{"formula": "GaN (gallium(III) nitride)", "case": "v_{N} defect, charge 0, spin 1/2, about Cs symmetry, nucleus: Ga with 4 N at 1.94 to 1.95 Å, 5.57 Å from the atom with the most spin, mean of 4 alike", "xc": "r2SCAN on HSE06 geometries", "remark": "the isotropic part lacks core polarization; in a test radical the isotropic part was over 25% off the all-electron value", "gallium-69 contact hyperfine constant [MHz]": 57.8, "⁶⁹Ga anisotropic hyperfine parameter b (A∥ = a + 2b) [MHz]": 2.06}